First-principles data

amorphous oxide of In and Zn in the atomic ratio 1:2, O atom (neighbours Zn at 1.95 Å (which has 4 O), In at 2.08 Å (4 O), In at 2.19 Å (5 O), Zn at 2.29 Å (5 O); 2.65 Å from the defect) at an O vacancy holding one H (charge -1; as H on metal; the missing O was bonded to 3 In and 2 Zn; nearest metals In at 1.8 Å, Zn at 2.1 Å, In at 2.3 Å, In at 2.8 Å and Zn at 2.9 Å) by DFT-r2SCAN (remark: not checked against measurements; a learned potential made the glass; it may ionize in a larger cell; metals trap two of the electrons, and in HSE06 such forms are almost never as stable as charge +1; without the cell's charged background, about 0.2 eV higher per unit of positive charge; with the core hole its sign may differ) => initial-state O 1s binding-energy shift (relative to its element's mean in the defect-free film) 0.59 eV, initial-state O 1s binding-energy shift (relative to the same atom without the defect) 0.62 eV
amorphous oxide of In and Ga in the atomic ratio 1:2, O atom (bonded to 3 Ga; 2.70 Å from the defect) at an O vacancy (charge 0; the missing O was bonded to 1 In and 2 Ga; nearest metals In at 1.6 Å, Ga at 1.7 Å, Ga at 2.4 Å, Ga at 3.2 Å and Ga at 3.7 Å) by DFT-r2SCAN (remark: not checked against measurements; a learned potential made the glass; with the core hole its sign may differ) => initial-state O 1s binding-energy shift (relative to its element's mean in the defect-free film) 0.02 eV, initial-state O 1s binding-energy shift (relative to the same atom without the defect) -0.03 eV
amorphous Ga-Zn oxide (Ga:Zn = 1:2), O atom (bonded to 1 Ga and 2 Zn; 2.76 Å from the defect) at an O vacancy holding two H (charge +2; as one H on metal and a hydroxyl; the missing O was bonded to 1 Ga and 3 Zn; nearest metals Ga at 1.7 Å, Zn at 2.1 Å, Zn at 2.3 Å, Zn at 2.9 Å and Ga at 3.4 Å) by DFT-r2SCAN (remark: not checked against measurements; a learned potential made the glass; without the cell's charged background, about 0.2 eV higher per unit of positive charge; with the core hole its sign may differ) => initial-state O 1s binding-energy shift (relative to its element's mean in the defect-free film) -0.34 eV, initial-state O 1s binding-energy shift (relative to the same atom without the defect) 0.10 eV
amorphous oxide of In and Zn in the atomic ratio 2:1, O atom (bonded to 4 In; 2.77 Å from the defect) at interstitial H (charge -1; as H on metal; nearest metals In at 1.8 Å, Zn at 2.2 Å, Zn at 2.5 Å, In at 2.7 Å and In at 3.0 Å) by DFT-r2SCAN (remark: not checked against measurements; a learned potential made the glass; usually not the lowest form at this charge; includes a lasting rearrangement of the glass; without the cell's charged background, about 0.2 eV higher per unit of positive charge; with the core hole its sign may differ) => initial-state O 1s binding-energy shift (relative to its element's mean in the defect-free film) -0.17 eV, initial-state O 1s binding-energy shift (relative to the same atom without the defect) 0.05 eV
amorphous oxide of Ga and Zn in the atomic ratio 1:5, O atom (bonded to 4 Zn; 3.55 Å from the defect) at interstitial H (charge +1; as a hydroxyl; nearest metals Zn at 2.5 Å, Ga at 2.5 Å, Zn at 2.5 Å, Zn at 2.6 Å and Zn at 2.7 Å) by DFT-r2SCAN (remark: not checked against measurements; a learned potential made the glass; without the cell's charged background, about 0.2 eV higher per unit of positive charge; with the core hole its sign may differ) => initial-state O 1s binding-energy shift (relative to its element's mean in the defect-free film) -0.08 eV, initial-state O 1s binding-energy shift (relative to the same atom without the defect) 0.12 eV
amorphous oxide of In and Zn in the atomic ratio 5:1, O atom (bonded to 2 In and 1 Zn; 2.70 Å from the defect) at two interstitial H from a split H2 (charge 0; as one H on metal and a hydroxyl; the metals nearest to either H are In at 1.8 Å, Zn at 2.3 Å, Zn at 2.4 Å, In at 2.8 Å and In at 2.8 Å) by DFT-r2SCAN (remark: not checked against measurements; a learned potential made the glass; with the core hole its sign may differ) => initial-state O 1s binding-energy shift (relative to its element's mean in the defect-free film) -0.21 eV, initial-state O 1s binding-energy shift (relative to the same atom without the defect) -0.13 eV
amorphous oxide of In and Ga in the atomic ratio 1:1, O atom (bonded to 3 In and 1 Ga; 3.61 Å from the defect) at an O vacancy holding one H (charge +1; as H on metal; the missing O was bonded to 2 In and 2 Ga; nearest metals Ga at 1.6 Å, In at 2.2 Å, In at 2.3 Å, Ga at 2.6 Å and Ga at 3.6 Å) by DFT-r2SCAN (remark: not checked against measurements; a learned potential made the glass; without the cell's charged background, about 0.2 eV higher per unit of positive charge; with the core hole its sign may differ) => initial-state O 1s binding-energy shift (relative to its element's mean in the defect-free film) 0.29 eV, initial-state O 1s binding-energy shift (relative to the same atom without the defect) -0.13 eV
amorphous indium gallium zinc oxide with an atomic ratio of In:Ga:Zn = 1:1:2, O atom (bonded to 1 In, 1 Ga and 1 Zn; 3.33 Å from the defect) at an O vacancy holding one H (charge -1; as H on metal; the missing O was bonded to 1 In, 1 Ga and 2 Zn; nearest metals In at 1.7 Å, Zn at 2.1 Å, Zn at 2.2 Å, Ga at 2.6 Å and Ga at 3.5 Å) by DFT-r2SCAN (remark: not checked against measurements; a learned potential made the glass; metals trap two of the electrons, and in HSE06 such forms are almost never as stable as charge +1; without the cell's charged background, about 0.2 eV higher per unit of positive charge; with the core hole its sign may differ) => initial-state O 1s binding-energy shift (relative to its element's mean in the defect-free film) -0.28 eV, initial-state O 1s binding-energy shift (relative to the same atom without the defect) -0.02 eV
amorphous oxide of Ga and Zn in the atomic ratio 2:1, O atom (of a hydroxyl; neighbours Ga at 1.88 Å (which has 5 O), Zn at 2.01 Å (5 O); H at 0.972 Å; 0.97 Å from the defect) at interstitial H (charge -1; as a hydroxyl; nearest metals Ga at 2.4 Å, Zn at 2.5 Å, Zn at 2.7 Å, Ga at 3.2 Å and Ga at 3.2 Å) by DFT-r2SCAN (remark: not checked against measurements; a learned potential made the glass; metals trap two of the electrons; without the cell's charged background, about 0.2 eV higher per unit of positive charge; with the core hole its sign may differ) => initial-state O 1s binding-energy shift (relative to its element's mean in the defect-free film) 0.55 eV, initial-state O 1s binding-energy shift (relative to the same atom without the defect) 0.30 eV
amorphous indium gallium zinc oxide with an atomic ratio of In:Ga:Zn = 2:3:1, O atom (bonded to 2 In, 1 Ga and 1 Zn; 2.82 Å from the defect) at an O vacancy holding one H (charge +1; as H on metal; the missing O was bonded to 2 In and 2 Ga; nearest metals In at 2.1 Å, Ga at 2.2 Å, Ga at 2.4 Å, In at 2.5 Å and Zn at 2.9 Å) by DFT-r2SCAN (remark: not checked against measurements; a learned potential made the glass; without the cell's charged background, about 0.2 eV higher per unit of positive charge; with the core hole its sign may differ) => initial-state O 1s binding-energy shift (relative to its element's mean in the defect-free film) 0.01 eV, initial-state O 1s binding-energy shift (relative to the same atom without the defect) 0.11 eV
amorphous Ga-Zn oxide (Ga:Zn = 1:1), O atom (bonded to 1 Ga and 2 Zn; 3.82 Å from the defect) at interstitial H (charge -1; as a hydroxyl; nearest metals Ga at 2.5 Å, Zn at 2.6 Å, Zn at 2.7 Å, Ga at 2.7 Å and Ga at 3.6 Å) by DFT-r2SCAN (remark: not checked against measurements; a learned potential made the glass; metals trap two of the electrons; includes a lasting rearrangement of the glass; without the cell's charged background, about 0.2 eV higher per unit of positive charge; with the core hole its sign may differ) => initial-state O 1s binding-energy shift (relative to its element's mean in the defect-free film) -0.43 eV, initial-state O 1s binding-energy shift (relative to the same atom without the defect) 0.11 eV
amorphous indium gallium zinc oxide with an atomic ratio of In:Ga:Zn = 3:2:1, O atom (bonded to 3 In; to 4 In without the defect; 3.00 Å from the defect) at an O vacancy with one H 2.3 Å away (charge -1; as H on metal; the missing O was bonded to 2 In and 2 Ga; the metals nearest to the vacant site are In at 1.8 Å, Ga at 2.2 Å, In at 2.4 Å, Ga at 2.4 Å and In at 2.8 Å) by DFT-r2SCAN (remark: not checked against measurements; a learned potential made the glass; metals trap two of the electrons, and in HSE06 such forms are almost never as stable as charge +1; without the cell's charged background, about 0.2 eV higher per unit of positive charge; with the core hole its sign may differ) => initial-state O 1s binding-energy shift (relative to its element's mean in the defect-free film) 0.02 eV, initial-state O 1s binding-energy shift (relative to the same atom without the defect) 0.16 eV